With PBEsol, we obtain for Mg4NbPN6 (Cm) a frequency of the lowest Γ-point optical mode (negative values denote imaginary frequencies) of 174.2 cm^-1, a mean high-frequency relative permittivity of 5.135 and a directionally averaged long-wavelength refractive index of 2.266.

Calculations on MgAgF4 (I4/mcm) with r²SCAN yield a frequency of the lowest Γ-point optical mode (negative values denote imaginary frequencies) of -54.44 cm^-1.

Calculations on Ni2Fe3 (Immm) with r²SCAN (remark: doubtful: it relaxed to a cell whose proportions differ from the given one's by over 8%) yield a frequency of the lowest Γ-point optical mode (negative values denote imaginary frequencies) of 126.5 cm^-1.

With PET-OMAD-S (machine-learned potential), we obtain for Hf2Ta2CN (Cmmm) a frequency of the lowest Γ-point optical mode (negative values denote imaginary frequencies) of 73.92 cm^-1.

Calculations on HgBr2 (mercuric bromide) (P3m1) (at the lattice parameters of CdBr2) with r2SCAN+rVV10 yield a frequency of the lowest Γ-point optical mode (negative values denote imaginary frequencies) of 12.83 cm^-1.

With PBEsol, we obtain for Y3As2Bi (P-3m1) (+1.6% (0001) biaxial strain, out-of-plane dimension fixed) a frequency of the lowest Γ-point optical mode (negative values denote imaginary frequencies) of 80.35 cm^-1.

Calculations on Mo4Se5STe2 (P1) with r2SCAN+D3(BJ) yield a frequency of the lowest Γ-point optical mode (negative values denote imaginary frequencies) of 94.96 cm^-1.

Calculations on BaCrNiAs2 (I-4m2) (+3.6% (100) biaxial strain, out-of-plane dimension fixed) with r²SCAN (remark: doubtful) yield a frequency of the lowest Γ-point optical mode (negative values denote imaginary frequencies) of 65.66 cm^-1.

Calculations on BaZrO3 (R-3) with r2SCAN+D3(BJ)-ATM yield a frequency of the lowest Γ-point optical mode (negative values denote imaginary frequencies) of 106.4 cm^-1, a mean high-frequency relative permittivity of 3.933, a directionally averaged long-wavelength refractive index of 1.983 and a birefringence n_∥ − n_⊥ relative to the optic axis of -0.076. Experimentally, BaZrO3 (Pm-3m) has an electronic permittivity of 4.

Calculations on B2 TiRu ([001]–[110] shear strain: +4.5%) with PET-OMAD-S (machine-learned potential) yield a frequency of the lowest Γ-point optical mode (negative values denote imaginary frequencies) of 206.1 cm^-1.

With HSE12, we obtain for YSc2InN (P4/mmm) (+0.75% uniaxial strain along [110]) a frequency of the lowest Γ-point optical mode (negative values denote imaginary frequencies) of 114.8 cm^-1.

Calculations on LiRhTe2 (R-3m) with r²SCAN yield a frequency of the lowest Γ-point optical mode (negative values denote imaginary frequencies) of 93.15 cm^-1.

Calculations on YSeI (Pmmn) (biaxially strained by -1% in the (001) plane) with r2SCAN+D3(BJ) yield a frequency of the lowest Γ-point optical mode (negative values denote imaginary frequencies) of 41.56 cm^-1.

With EAM (force field), we obtain for Cu5Al (Cmmm) (at the lattice parameters of Ni5Al) a frequency of the lowest Γ-point optical mode (negative values denote imaginary frequencies) of 160.5 cm^-1.

Calculations on Au2SiSe3 (Cc) with PBEsol yield a frequency of the lowest Γ-point optical mode (negative values denote imaginary frequencies) of 21.94 cm^-1.

Calculations on MgCdSc8Zr2 (I4/mmm) (biaxially strained by +1.6% in the (110) plane) with PBEsol yield a frequency of the lowest Γ-point optical mode (negative values denote imaginary frequencies) of 67.80 cm^-1.

Calculations on B2 MnRh (biaxially strained by +2.4% in the (110) plane) with CHGNet 0.3.0 (machine-learned potential) yield a frequency of the lowest Γ-point optical mode (negative values denote imaginary frequencies) of 79.70 cm^-1.

Calculations on Ca2La4Sn2AsN (I4/mmm) with r²SCAN yield a frequency of the lowest Γ-point optical mode (negative values denote imaginary frequencies) of -36.17 cm^-1.

Calculations on Ta2Ir (I4/mmm) (on the lattice of Zr2Ir) with r²SCAN yield a frequency of the lowest Γ-point optical mode (negative values denote imaginary frequencies) of 34.94 cm^-1.

With PBEsol, we obtain for Ba2IrO3 (Immm) a frequency of the lowest Γ-point optical mode (negative values denote imaginary frequencies) of 83.10 cm^-1.

With HSE06, we obtain for InAl3P2Sb2 (R3m) (+1.5% biaxial strain in the (0001) plane) a frequency of the lowest Γ-point optical mode (negative values denote imaginary frequencies) of 46.39 cm^-1.

With r²SCAN, we obtain for CaRuNiO6 (P312) (at the lattice parameters of BaRuNiO6) a frequency of the lowest Γ-point optical mode (negative values denote imaginary frequencies) of -139.8 cm^-1.

With rVV10, we obtain for MgBr2 (magnesium bromide) (R-3m) a frequency of the lowest Γ-point optical mode (negative values denote imaginary frequencies) of 89.46 cm^-1.

With Stillinger-Weber (force field), we obtain for Cd2HgS2Se (Imm2) a frequency of the lowest Γ-point optical mode (negative values denote imaginary frequencies) of 77.46 cm^-1.